Calculated properties

MnCrNb2 in No. 225 (uniaxial [001] strain of -1%) was studied in HISS, where its theoretical band gap equals 0.0 eV.
Within B3LYP, Zn3MgHg2S6 in No. 8 (shear strain of +4.5% between the [001] and [010] directions) is found to have a theoretical band gap of 2.1 eV.